First-principles data

Compound  Space group  Case  Method  Remark  Result
monoclinic HfO$_{2}$  P2$_{1}$/c  Mg-for-Hf substitution next to a Ta-for-Hf substitution, in its lowest form at each charge  HSE  the pair may not be bound; not checked against measurements  E(3-/2-) - E$_{VBM}$ 5.63 eV; pressure coefficient of ε(-2/-3) − E$_{V}$ 25 meV/GPa; d[E$_{C}$ − ε(-2/-3)]/dP -25 meV/GPa
GaP  F$\bar{4}$3m  Ni_i at the Ga-terminated core of the 90° Shockley partial, Burgers vector 1/6⟨112⟩, line along ⟨110⟩, glide plane (111), core structure: glide set, with the double-period reconstruction, one defect per 15.4 Å of line  r²SCAN  this method missed its lab check in Si; includes the potential of a charged line, which depends on the cell  binding energy to the dislocation (positive = attractive) for a mid-gap Fermi level, charge state +1 at the core and 0 in the bulk 0.66 eV; defect–dislocation binding energy for q = +1, positive for attraction 1.37 eV
IrSi  Pnma  Pt-for-Si substitution  RPBE on r2SCAN geometries  not checked against measurements  defect formation energy of dissolved Pt, chemical potentials fixed by bulk Pt and bulk Si 2.78 eV
hydroxylated α-cristobalite SiO$_{2}$(101) (single silanols, 4.9 OH/nm²)  -  band of the rock of CH3 bonded to N (mixed with the antisymmetric N-C stretch of CH3 bonded to N; the 4th highest in wavenumber of 4 such; one mode per cell) at the reacting site after the step O-SiMe3* + SiH(NMe2)3 → O-SiH(NMe2)2* + SiMe3(NMe2) (earlier: SiMe3(NMe2) binds at O-H and loses NMe2 as HNMe2), 1.6 nm² cell  r2SCAN+rVV10  the product may have lower forms  proportion of the band due to the named motion 66 %
one Br atom on suspended monolayer hexagonal BN with a single B vacancy, its 3 rim atoms substituted with O  -  -  HSE06-D3(BJ) on r2SCAN+rVV10 geometries  r2SCAN+rVV10 missed the one such barrier measured; bonds of the sheet break open; the atom probably desorbs more easily than it passes; partly strain, at r2SCAN+rVV10's lattice constant  permeation barrier across the sheet relative to the landing site 4.84 eV
oxidative addition [Rh(Me-amd)(CO)$_{2}$] + H$_{2}$S → [RhH(Me-amd)(SH)(CO)$_{2}$] in the gas phase  -  Me-amd: N,N'-dimethylacetamidinate  transition-state theory with Eckart tunneling on ωB97M-V//ωB97X-D3(BJ)  this method missed its lab check on rates; may be far slower at low pressure  log10 of the high-pressure-limit rate constant (cm³ molecule⁻¹ s⁻¹) at 100 °C -24.2; log10 of the high-pressure-limit rate constant (cm³ molecule⁻¹ s⁻¹) at 200 °C -22.0; log10 of the high-pressure-limit rate constant (cm³ molecule⁻¹ s⁻¹) at 300 °C -20.5; log10 of the high-pressure-limit rate constant (cm³ molecule⁻¹ s⁻¹) at 400 °C -19.4
tetragonal (P42/nmc) Hf0.5Zr0.5O2 with Eu on 12.5% of the cation sites and compensating vacancies on 3.12% of the O sites  -  stress-free, one quasi-random Hf14Zr14Eu4O62 cell  GGA-PBEsol  not checked against measurements; the tetragonal cell is distorted, and is tetragonal only on average; nearer to cubic than to tetragonal  shortest edge length of the pseudo-cubic unit cell 5.119 Å; intermediate-length cell edge in the pseudocubic setting 5.131 Å; pseudocubic long-axis length 5.134 Å
Ru at the Σ5 (210)/[001] symmetric tilt GB in body-centred cubic W  -  one solute atom per 0.90 nm²  r²SCAN  only its sign was checked against measurements  change in ideal work of separation per segregant atom, Rice-Wang thermodynamic model, segregant at its most favourable site on either fracture surface (negative if embrittling) -0.36 eV; change in ideal work of separation per area, solute in its most stable free-surface site on either side -0.06 J m⁻²
a-In-Zn-O (cation ratio In:Zn = 1:3)  -  O atom (bonded to 2 In and 2 Zn; to 2 In and 1 Zn without the defect; 2.88 Å from the defect) at interstitial H (charge -1; as H on metal; nearest metals In at 1.8 Å, Zn at 2.5 Å, Zn at 2.6 Å, Zn at 2.7 Å and Zn at 3.2 Å)  r²SCAN  not checked against measurements; a learned potential made the glass; usually not the lowest form at this charge; without the cell's charged background, about 0.2 eV higher per unit of positive charge; with the core hole its sign may differ  O 1s XPS binding energy shift (initial-state approximation) referenced to the mean of all O sites in the defect-free film -0.35 eV; initial-state oxygen 1s core-electron binding energy minus that of the same atom without the defect -0.03 eV
bixbyite In2O3  Ia-3  Sn on In's site next to a vacancy of In, on the In site with 6 O neighbours at a mean 2.18 Å and the In site with 6 O neighbours at a mean 2.19 Å, net spin 1 μB at charge +1 and 0 μB at charge 0  r²SCAN  one charge is never the lowest (negative U); a lower electronic state was found; such energies were too low in their lab check  Franck-Condon photoionization energy for electron release from charge 0 1.59 eV
Ir(100): Ir(CH$_{3}$C(O)CHC(CH$_{2}$)O)(C$_{2}$H$_{4}$)$_{2}$* -> Ir(C$_{2}$H$_{4}$)$_{2}$* + CH$_{3}$C(O)CHC(CH$_{2}$)O*  -  -  harmonic transition-state theory on optB88-vdW//rev-vdW-DF2  the same calculation in rev-vdW-DF2 missed its lab check on barriers; a bond is so stretched that an adsorbate may be little more than its pieces; the barrier may be too low, as DFT didn't follow the whole path  log10(k$_{f}$/s⁻¹) at 200 °C 10.1; log10(k$_{f}$/s⁻¹) at 300 °C 10.5; log10(k$_{f}$/s⁻¹) at 400 °C 10.8; log10 of the backward rate constant in site⁻¹ s⁻¹ at 300 °C and unit coverages 5.0
a free-standing (001) film of 6 cation layers cut from polar orthorhombic (Pca21) ZrO2  -  polar axis c, 1×2 cell, with 2 × (OH⁻ added on the positive face and H⁺ added on the negative face), doped with 1 Ta for Zr and 1 N for O per 53 Å² cell, dopants in the middle layers  r2SCAN+rVV10  not checked against measurements  solution energy, taking up monoclinic TaON and giving off monoclinic ZrO$_{2}$ 0.484 eV per Ta